DFT results

With RPBE on rescaled r2SCAN geometries, we obtain for Al3Ir (space group P63/mmc) (remark: not checked against measurements) a bulk Sharvin conductance per unit area in the [0001] direction at 300 K of 0.377 ×10¹⁵ S/m².